First-principles data

At the PBE+D3(BJ) level, BrHgPSr [Pmm2] shows a formation enthalpy of -0.93 eV/atom. At the MACE-MPA-0+D3(BJ) (machine-learned potential) level, Bi2S2ICl [Pmn21] shows a formation enthalpy of -0.74 eV/atom.